First-principles data

Formula  Functional  Result
three-coordinate oxygen vacancy neighboring aluminum in ZrO2 at a relative chemical potential Δμ(O) of −4 eV  VASP (PBEsol, Makov-Payne)  thermal trap depth (1st electron) 0.381 eV; optical trap energy of the first electron 1.24 eV; U parameter of the defect centre 0.239 eV; Eb 1.13 eV
fourfold-coordinated vacancy adjacent to Zr and Al in Y2O3 at Δμ(O) = −2 eV  VASP (PBEsol, Makov-Payne)  thermal trap depth (1st electron) 1.86 eV; ionic relaxation energy for the first excess electron 0.860 eV; U parameter of the defect centre 0.671 eV
fourfold vacancy beside Y in HfO2 at Δμ(O) = −2 eV  VASP (PBEsol, Makov-Payne)  thermal trap depth (1st electron) 1.66 eV; ionic relaxation energy for the first excess electron 1.04 eV; optical trap energy of the first electron 2.70 eV